Calculated properties

## Tl₂PdI₂Br₄ [C2/m]
r²SCAN+rVV10 results
⟨V_Bader⟩(Tl): 31.4 Å^3
⟨V_Bader⟩(Pd): 14.9 Å^3
⟨V_Bader⟩(I): 38.5 Å^3
⟨V_Bader⟩(Br): 31.2 Å^3

## CaAu₄InGa₂ [R3̄m]
r2SCAN results
⟨V_Bader⟩(Ca): 14.0 Å^3
⟨V_Bader⟩(Au): 25.3 Å^3
⟨V_Bader⟩(In): 18.3 Å^3
⟨V_Bader⟩(Ga): 15.4 Å^3

## LaCuSe₂ [P2₁/c]
r2SCAN results
⟨V_Bader⟩(La): 21.4 Å^3
⟨V_Bader⟩(Cu): 14.4 Å^3
⟨V_Bader⟩(Se): 28.9 Å^3

## Sr₂CmNbO₆ [P2₁/c]
r2SCAN results
⟨V_Bader⟩(Sr): 16.7 Å^3
mean Bader volume per curium atom: 16.9 Å^3
⟨V_Bader⟩(Nb): 8.9 Å^3
⟨V_Bader⟩(O): 14.5 Å^3

## DyNbO4 [C2/c]
r2SCAN results
⟨V_Bader⟩(Dy): 12.7 Å^3
⟨V_Bader⟩(Nb): 9.6 Å^3
⟨V_Bader⟩(O): 12.8 Å^3

## NiCu₃ [P4/mmm]
r2SCAN results
⟨V_Bader⟩(Ni): 11.1 Å^3
⟨V_Bader⟩(Cu): 11.1 Å^3

## YAg₂GeSe₄ [Cm]
r2SCAN results
⟨V_Bader⟩(Ag): 19.7 Å^3
⟨V_Bader⟩(Y): 14.9 Å^3
⟨V_Bader⟩(Ge): 17.6 Å^3
⟨V_Bader⟩(Se): 28.0 Å^3

## Cu5Zn [P-62m]
r2SCAN results
⟨V_Bader⟩(Cu): 11.8 Å^3
⟨V_Bader⟩(Zn): 11.6 Å^3

## Y3Co2B2N3 [I4/mmm]
r2SCAN results
⟨V_Bader⟩(Y): 12.7 Å^3
⟨V_Bader⟩(Co): 11.6 Å^3
⟨V_Bader⟩(B): 6.6 Å^3
⟨V_Bader⟩(N): 14.8 Å^3

## KEuS2 [R-3m]
r²SCAN+rVV10 results
⟨V_Bader⟩(K): 21.0 Å^3
⟨V_Bader⟩(Eu): 18.0 Å^3
⟨V_Bader⟩(S): 34.2 Å^3

## YZnIn [Imm2]
r2SCAN results
⟨V_Bader⟩(Y): 17.5 Å^3
⟨V_Bader⟩(Zn): 21.5 Å^3
⟨V_Bader⟩(In): 29.1 Å^3

## Hf3Au2In3 [P-62m]
r2SCAN results
⟨V_Bader⟩(Hf): 15.7 Å^3
⟨V_Bader⟩(Au): 24.2 Å^3
⟨V_Bader⟩(In): 23.5 Å^3

## LaAuGa₄ [P2₁/m]
r2SCAN results
⟨V_Bader⟩(La): 22.3 Å^3
⟨V_Bader⟩(Au): 23.9 Å^3
⟨V_Bader⟩(Ga): 18.7 Å^3

## VMn₂Ga₅ [I4/mmm]
r2SCAN results
⟨V_Bader⟩(V): 11.8 Å^3
⟨V_Bader⟩(Mn): 12.5 Å^3
⟨V_Bader⟩(Ga): 15.8 Å^3

## MgGaAlTe₂Se₂ [P1]
r²SCAN+rVV10 results
⟨V_Bader⟩(Mg): 7.3 Å^3
⟨V_Bader⟩(Ga): 16.3 Å^3
⟨V_Bader⟩(Al): 7.4 Å^3
⟨V_Bader⟩(Te): 45.7 Å^3
⟨V_Bader⟩(Se): 38.7 Å^3

## SrCa2Sn4 [C2/c]
r2SCAN results
⟨V_Bader⟩(Sr): 21.9 Å^3
⟨V_Bader⟩(Ca): 16.1 Å^3
⟨V_Bader⟩(Sn): 40.0 Å^3

## Rb₂KCeCl₆ [P2₁/c]
r²SCAN+U results
⟨V_Bader⟩(Rb): 29.8 Å^3
⟨V_Bader⟩(K): 21.3 Å^3
⟨V_Bader⟩(Ce): 20.0 Å^3
⟨V_Bader⟩(Cl): 38.6 Å^3

## WPd6Ga [P4/mmm]
r2SCAN results
⟨V_Bader⟩(W): 13.8 Å^3
⟨V_Bader⟩(Pd): 15.3 Å^3
⟨V_Bader⟩(Ga): 12.5 Å^3

## Ti₅MnRu₄ [P4/mmm]
r2SCAN results
⟨V_Bader⟩(Ti): 9.4 Å^3
⟨V_Bader⟩(Mn): 16.8 Å^3
⟨V_Bader⟩(Ru): 19.7 Å^3

## Tl5I3Br2 [C2/m]
r²SCAN+rVV10 results
⟨V_Bader⟩(Tl): 33.3 Å^3
⟨V_Bader⟩(I): 49.5 Å^3
⟨V_Bader⟩(Br): 39.0 Å^3

## Ba2GaSi [Amm2]
r2SCAN results
⟨V_Bader⟩(Ba): 32.4 Å^3
⟨V_Bader⟩(Ga): 33.2 Å^3
⟨V_Bader⟩(Si): 36.8 Å^3

## PtTi₆N₄ [Cmcm]
r2SCAN results
⟨V_Bader⟩(Pt): 24.9 Å^3
⟨V_Bader⟩(Ti): 9.0 Å^3
⟨V_Bader⟩(N): 11.7 Å^3

## Yb2O3 [Ia-3]
r2SCAN results
⟨V_Bader⟩(Yb): 12.7 Å^3
⟨V_Bader⟩(O): 15.0 Å^3

## Sr₂UNpO₆ [P2₁/c]
r²SCAN+U results
⟨V_Bader⟩(Sr): 17.2 Å^3
⟨V_Bader⟩(U): 17.0 Å^3
⟨V_Bader⟩(Np): 16.5 Å^3
⟨V_Bader⟩(O): 15.4 Å^3

## BaAlNpO₆ [P312]
r2SCAN results
⟨V_Bader⟩(Ba): 25.9 Å^3
⟨V_Bader⟩(Al): 3.2 Å^3
⟨V_Bader⟩(Np): 13.4 Å^3
⟨V_Bader⟩(O): 15.9 Å^3

## Tl3AgI5 [P-62c]
r²SCAN+rVV10 results
⟨V_Bader⟩(Tl): 30.5 Å^3
⟨V_Bader⟩(Ag): 20.1 Å^3
⟨V_Bader⟩(I): 40.1 Å^3

## La3Ni2Sn3 [Cmcm]
r2SCAN results
⟨V_Bader⟩(La): 24.2 Å^3
⟨V_Bader⟩(Ni): 19.6 Å^3
⟨V_Bader⟩(Sn): 29.8 Å^3

## GdVO₄ [P4/nbm]
r2SCAN results
⟨V_Bader⟩(Gd): 14.0 Å^3
⟨V_Bader⟩(V): 6.9 Å^3
⟨V_Bader⟩(O): 12.9 Å^3

## CoPdRhS₄ [Imma]
r2SCAN results
⟨V_Bader⟩(Co): 9.2 Å^3
⟨V_Bader⟩(Pd): 19.4 Å^3
⟨V_Bader⟩(Rh): 13.8 Å^3
⟨V_Bader⟩(S): 18.2 Å^3

## Y₅Si₂B₈ [P4/mbm]
r2SCAN results
⟨V_Bader⟩(Y): 14.7 Å^3
⟨V_Bader⟩(Si): 28.1 Å^3
⟨V_Bader⟩(B): 10.4 Å^3

## C₅H₉BrI₅N₅O [P1̄]
r²SCAN+rVV10 results
⟨V_Bader⟩(C): 7.4 Å^3
⟨V_Bader⟩(H): 3.2 Å^3
⟨V_Bader⟩(O): 18.4 Å^3
⟨V_Bader⟩(N): 15.2 Å^3
⟨V_Bader⟩(I): 46.3 Å^3
⟨V_Bader⟩(Br): 43.3 Å^3

## InAlSb₂ [I4̄2d]
r²SCAN+rVV10 results
⟨V_Bader⟩(In): 27.0 Å^3
⟨V_Bader⟩(Al): 10.3 Å^3
⟨V_Bader⟩(Sb): 44.8 Å^3